{"formula": "lead diselenide", "sg": "I4/mcm", "xc": "r2SCAN", "atomic volume [A^3/atom]": 27.3}